Calculated properties

rhombohedral Mo3V2 in R-3m was studied in PET-OMAD-S (machine-learned potential), where its volume per atom equals 14.3 Å³/atom.
the monoclinic Ag2ThNa2Se4(001) surface in C2/m (film 20.8 angstroms in thickness) was studied in HSE06, where its calculated electronic band gap equals 2.07 eV.
Fe incorporated on the Cu sublattice in delafossite CuScO2 in R-3m (substitution level 1/7) was studied in TM, where its net spin magnetic moment per cell equals 3 μ_B and its largest local magnetic moment (spin contribution) equals 2.886 μ_B.
the monoclinic ScYO4(010) surface in Cm (film 7.1 angstroms in thickness) was studied in vdW-DF3-opt1 (remark: doubtful: it includes the strain energy of another functional's geometry), where its surface energy per unit area equals 1.48 J/m2.
A thin film exposing the (110) face of AlGaCo2 (thickness of about 8 Å, with substitution of the outermost Al by Hf) was studied in GGA-PBEsol, where its mean NN distance equals 2.412 Å, its distance between the outermost atomic planes equals 6.708 Å and its separation between a replacement atom and the closest atom in the rest of the thin film equals 2.584 Å.
Fe incorporated on the Ti sublattice (12-fold site) in tetragonal Ti5Se4 in I4/m (substitution level 1/15) was studied in HSE06 (remark: doubtful: the run may have ended in a false, metastable or unconverged electronic or spin state), where its net spin magnetic moment per cell equals 1.964 μ_B.
Within r2SCAN+D3(BJ)-ATM, rhombohedral In3Au3Sb in R-3 (remark: doubtful: it includes the strain energy of another functional's geometry) is found to have a formation energy per atom of -0.11 eV atom⁻¹.
Within GGA-PBEsol, Li2Cd2In2Te5Se in P1 is found to have a bulk modulus B_0 of 30 GPa.
Within GGA-PBEsol, the orthorhombic Ni2Pt3Co3(100) surface in Immm (film 7.3 angstroms in thickness) is found to have a calculated electronic band gap of 0.00 eV.
Within evGW0@r2SCAN, Sb incorporated on the S sublattice in orthorhombic GaSF in Pnnm (substitution level 1/8) is found to have a calculated largest eigenvalue gap in the neighborhood of the Fermi level of 2.037 eV and a calculated E_gap (HOMO-LUMO) of 2.037 eV.
Within r²SCAN, the (11-20) surface of LaYPS in R3m (4.0 Å film) is found to have a surface energy per unit area of 1.17 J/m2.
Within HSE06, Al2BP2As in P3m1 is found to have a calculated largest eigenvalue gap in the neighborhood of the Fermi level of 1.360 eV and a calculated E_gap (HOMO-LUMO) of 1.360 eV.